- reaction FeBr2(CO)2(g) → FeBr(CO)2(g) + Br(g): ωB97M-V//ωB97X-D3(BJ) (remark: not checked against measurements; a ground state's spin is unsure) energy required to break the bond at T = 0 K 2.77 eV
- reaction (CF3)2CO(g) → CF3CO(g) + CF3(g), parent molecule: hexafluoroacetone: CCSD(T)//ωB97X-D3(BJ) (remark: not checked against measurements) energy required to break the bond at T = 0 K 3.53 eV
- reaction TiOBr2(g) → TiBr2(g) + O(g): B2GP-PLYP-D3(BJ)//ωB97X-D3(BJ) (remark: not checked against measurements) energy required to break the bond at T = 0 K 6.84 eV
- gas-phase dissociation GeMe(OH)3 → Ge(OH)3 + CH3: r2SCAN-D4//ωB97X-D3(BJ) (remark: not checked against measurements) energy required to break the bond at T = 0 K 3.17 eV
- reaction RuCl2(CO)4(g) → RuCl2(CO)3(g) + CO(g): r2SCAN-D4//ωB97X-D3(BJ) (remark: not checked against measurements) energy required to break the bond at T = 0 K 1.17 eV
- the gas-phase dissociation Hdmamp → (CH3)2NCHC(CH3)2OH + H, parent molecule: 1-dimethylamino-2-methyl-2-propanol: ωB97M-V//ωB97X-D3(BJ) (remark: not checked against measurements) energy required to break the bond at T = 0 K 3.89 eV
- gas-phase dissociation BMe(OMe) → B(OMe) + CH3: PBE0-D3(BJ)//ωB97X-D3(BJ) (remark: not checked against measurements) energy required to break the bond at T = 0 K 2.61 eV
- the gas-phase dissociation BHEt2 → BHEt + C2H5: B2GP-PLYP-D3(BJ)//ωB97X-D3(BJ) (remark: not checked against measurements) energy required to break the bond at T = 0 K 4.19 eV
- reaction GeCl2(CO)(g) → GeCl(CO)(g) + Cl(g): ωB97M-V//ωB97X-D3(BJ) (remark: not checked against measurements) energy required to break the bond at T = 0 K 3.86 eV
- the gas-phase dissociation Co2(CO)8 → Co(CO)4 + Co(CO)4: B2GP-PLYP-D3(BJ)//ωB97X-D3(BJ) (remark: not checked against measurements; the double hybrid and the other functionals disagree; spin-contaminated) energy required to break the bond at T = 0 K 4.15 eV
- gas-phase dissociation SeH(iPr) → SeH + iPr: CCSD(T)//ωB97X-D3(BJ) (remark: not checked against measurements) energy required to break the bond at T = 0 K 2.59 eV
- the gas-phase dissociation HNSi → NH + Si, parent molecule: iminosilylene: PBE0-D3(BJ)//ωB97X-D3(BJ) (remark: not checked against measurements) energy required to break the bond at T = 0 K 6.25 eV